Formula	Space group	System	Functional	Remark	Result
titanium trialuminide	I4/mmm, tetragonal	Ni<sub>Al</sub>, 2b sublattice of Al, Strukturbericht D0_22	DFT (r2SCAN)	not checked against measurements; it's magnetic in only some functionals	formation energy above that of the most favorable Ni site, at the Al-rich extreme where the formation energy of a native defect falls to zero 2.18 eV; formation energy above that of the most favorable Ni site, at the Ti-rich extreme where the formation energy of a native defect falls to zero 0.61 eV; ΔE<sub>f</sub> relative to the most stable Ni site (midpoint chemical potentials) 0.85 eV
titanium disilicide	Fddd, orthorhombic	Ni<sub>Ti</sub>, a < b < c	DFT (r2SCAN)	not checked against measurements	formation energy above that of the most favorable Ni site, at the Ti-rich extreme where the formation energy of a native defect falls to zero 1.82 eV; formation energy above that of the most favorable Ni site, at the Si-rich extreme where the formation energy of a native defect falls to zero 0.00 eV; ΔE<sub>f</sub> relative to the most stable Ni site (midpoint chemical potentials) 0.00 eV
niobium trialuminide	I4/mmm, tetragonal	Ni<sub>Al</sub>, Al site, Wyckoff position 4d, Al3Ti-type (D0_22)	DFT (PBEsol)	not checked against measurements	formation energy above that of the most favorable Ni site, at the Al-rich extreme where the formation energy of a native defect falls to zero 1.72 eV; formation energy above that of the most favorable Ni site, at the Nb-rich extreme where the formation energy of a native defect falls to zero 0.00 eV; ΔE<sub>f</sub> relative to the most stable Ni site (midpoint chemical potentials) 0.00 eV